First-principles data

[r²SCAN] C14 Cr2Ti (space group P6_3/mmc): calculated VBM–CBM gap = 0.00 eV
[r²SCAN] GeVO2 (space group R-3m), (0001) surface: work function Φ = 4.32 eV
[r²SCAN] NaRh2O4 (space group Pnma): compression modulus = 176 GPa
[r²SCAN] BaP8 (space group P-1): D_calc = 3.15 g/cc, signed distance to the hull of all other phases (positive above) = 3 meV per atom, energy of cohesion = 3.64 eV/atom
[r2SCAN+rVV10] YAgTe2 (space group P-421m), (102) surface: γ_surf = 0.58 J m-2
[HSE06] Cu2O (space group Pn-3m), temperature: 300: HSE06 lattice thermal conductivity κ_lat in the c direction at 300 K from the phonon Boltzmann equation = 8.02 W/m·K [expt.: thermal conductivity 0.0544 W/(cm K) (296.6 K, 99.9% pure, crystals with polycrystalline interface)]
[r2SCAN+rVV10] Ca3Tl2I8 (space group R-3m): calculated VBM–CBM gap = 3.90 eV
[phonons at Γ and the response to a field (r2SCAN+rVV10)] GaInCuAgTe4 (space group I-4): static permittivity entered in the AMSET transport calculation = 13.0, effective PO phonon energy ħω_PO = 21 meV